Calculated properties

Calculations on PSe5Ti4 (C2/m) with r²SCAN yield a Fermi-level DOS projected onto Ti 3d orbitals (per eV per Ti atom) of 0.89, a Fermi-level DOS projected onto P 3p orbitals (per eV per P atom) of 0.029 and a Fermi-level DOS projected onto Se 4p orbitals (per eV per Se atom) of 0.16.
Calculations on intermetallic SmMgGa (P-62m) with r²SCAN yield an electron occupation of the 5d subshell per samarium atom of 2.2, a mean energy of the filled samarium 5d states measured from the Fermi level of -1.83 eV, an electron occupation of the 4s subshell per gallium atom of 1.3, a mean energy of the filled gallium 4s states measured from the Fermi level of -6.37 eV, an electron occupation of the 4p subshell per gallium atom of 3.0 and a mean energy of the filled gallium 4p states measured from the Fermi level of -1.80 eV.
With r²SCAN, we obtain for Ba2AlGe2 (barium aluminum germanide) (Ibam) a shear elastic modulus of 17.4 GPa, an elastic modulus of 44.7 GPa, a Poisson's coefficient ν of 0.28, a theoretical density of 4.61 g/cm³, a bulk modulus of 34.1 GPa and a universal anisotropic index of 0.38.
With r²SCAN, we obtain for intermetallic Au8In2Sn (Immm) a reflectivity (450 nm) of 65 %, a reflectivity (550 nm) of 72 %, a reflectivity (633 nm) of 74 % and a reflectivity (650 nm) of 75 %.
With r2SCAN+U, we obtain for huntite-type samarium ferroborate a Vzz at the Fe nucleus of -1.60 ×10²¹ V/m² and an EFG asymmetry (Fe) of 0.03.
Calculations on intermetallic Rb2NaScBi2 (Ibam) with r2SCAN+rVV10 yield a convex hull distance ΔE_hull of 0.0 meV per atom, an E_coh of 2.72 eV per atom, a theoretical density of 4.79 g/cm³ and a spin-orbit-corrected formation energy per atom of -0.686 eV per atom.
Calculations on intermetallic HfFeZn11 (C2/m) with r²SCAN yield a highest spin moment in any atom-centred sphere of 2.52 Bohr magnetons.
Calculations on intermetallic Y2MgCo9 (R3m) with r²SCAN yield a mean Bader charge on yttrium atoms of 1.59 e, a mean Bader charge on magnesium atoms of 1.54 e and a mean Bader charge on cobalt atoms of -0.52 e.
Calculations on Tm2Ni2In (Cmmm) with r²SCAN yield an elastic stiffness C11 of 122 GPa, an elastic stiffness C12 of 74.9 GPa, an elastic stiffness C13 of 78.1 GPa, an elastic stiffness C22 of 152 GPa, an elastic stiffness C23 of 54.5 GPa and an elastic stiffness C33 of 122 GPa.
Calculations on Mn5Ru3 (Cmmm) with r²SCAN (remark: metallic, and in good metals electrons carry most of the heat) yield a B/G of 1.79, a speed of sound (longitudinal) of 5.58 km/s, a vt of 3.15 km/s, an average sound velocity of 3.51 km/s, a characteristic Debye temperature Θ of 438 K and a κph,min of 1.2 W m⁻¹ K⁻¹.
Calculations on NdRhSi2 (neodymium rhodium silicide) (Cmcm) with r²SCAN yield a product of resistivity and electron mean free path along the least favourable axis of 32.9 ×10⁻¹⁶ Ω m².
Calculations on Ba2CaCl6 (Immm) with r²SCAN yield a r²SCAN bandgap excluding SOC of 5.71 eV.
Calculations on intermetallic Mg3Zr2In3 (Pmmm) with r²SCAN yield an electron occupation of the 4d subshell per zirconium atom of 3.5, a mean energy of the filled zirconium 4d states measured from the Fermi level of -1.57 eV, an electron occupation of the 5s subshell per indium atom of 1.2, a mean energy of the filled indium 5s states measured from the Fermi level of -6.02 eV, an electron occupation of the 5p subshell per indium atom of 2.7 and a mean energy of the filled indium 5p states measured from the Fermi level of -2.76 eV.
Calculations on CsScThSe5 (cesium scandium thorium selenide) (Cmcm) with r2SCAN+rVV10 yield a mean atomic volume of 29.5 Å^3/atom.
Calculations on K2HBr (Pnma) with r2SCAN+rVV10 yield a Bader volume averaged over K sites of 22.9 Å^3, a Bader volume averaged over H sites of 22.2 Å^3 and a Bader volume averaged over Br sites of 47.0 Å^3.
Calculations on Eu4FNa5O16Si4 (I-4) with r²SCAN yield a Vzz at the Si nucleus of 1.27 ×10²¹ V/m², an EFG asymmetry (Si) of 0.17, a Vzz at the F nucleus of -3.33 ×10²¹ V/m² and an EFG asymmetry (F) of 0.00.
With r²SCAN, we obtain for ScCoRhSn (F-43m) an unscreened free-carrier plasma energy ħω_p of 3.77 eV, a lowest-energy plasmon of 14.38 eV, a percentage of solar radiation absorbed by an opaque slab of 51 %, a fraction of daylight transmitted by a 10-nm-thick film of 26 % and an average interband ε₂ between 800 and 2500 nm of 17.
Calculations on FFeO4P (C2/c) with HSE06 yield a calculated band gap of 0.48 eV.
Calculations on intermetallic Y3Mg9Ag2 (Immm) with r²SCAN yield a shortest Mg–Ag bond length of 2.85 Å, a nearest-neighbour Mg–Mg distance of 2.92 Å, a shortest Y–Ag bond length of 3.10 Å and a shortest Y–Mg bond length of 3.30 Å.
Calculations on LaRh4O8 (lanthanum rhodium oxide) (C2/m) with r²SCAN yield an electron occupation of the 2p subshell per oxygen atom of 4.8 and a mean energy of the filled oxygen 2p states measured from the Fermi level of -4.54 eV.
Calculations on intermetallic Mg8Au2In (C2/m) with r²SCAN yield a Fermi-level DOS projected onto Au 5d orbitals (per eV per Au atom) of 0.030, a Fermi-level DOS projected onto In 5s orbitals (per eV per In atom) of 0.072 and a Fermi-level DOS projected onto In 5p orbitals (per eV per In atom) of 0.65.
Calculations on intermetallic Sr5Zn5Ga2 (C2/m) with r²SCAN yield a real permittivity ε′ at 633 nm of -7.7 and an imaginary relative permittivity (2nk) at 633 nm of 9.5.
With r²SCAN, we obtain for intermetallic Co2Ni8Pt (C2/m) a shortest Co–Ni bond length of 2.43 Å, a nearest-neighbour Ni–Ni distance of 2.43 Å and a shortest Ni–Pt bond length of 2.53 Å.
With r2SCAN+rVV10, we obtain for C4H8ClCuOS (P21/c) a B/G of 1.74, a speed of sound (longitudinal) of 3.78 km/s, a vt of 2.16 km/s, an average sound velocity of 2.40 km/s, a characteristic Debye temperature Θ of 332 K and a κph,min of 0.98 W m⁻¹ K⁻¹.